First-principles data

Task: estimate the PBEsol on r2SCAN geometries result for an Zn atom occupying an Nb site in amorphous Ni60Nb40 (averaged over sites) (remark: the same calculation in r2SCAN missed its lab check; a learned potential made the glass; only 2 sites gave a value; sites were chosen for an easy hop of the host's atom).
Answer: ΔE_a vs Nb self-diffusion, vacancy hop (barrier difference − binding) -0.28 eV